DFT results

- SrAl2SnO6 (space group R32): RPBE (remark: doubtful: it includes the strain energy of another functional's geometry) formation enthalpy -2.17 eV per atom
- PbSe, 2D slab, in-plane uniaxial ε = +1%, ⊥ shortest lattice translation, other dimensions kept constant: PBEsol IP 4.45 eV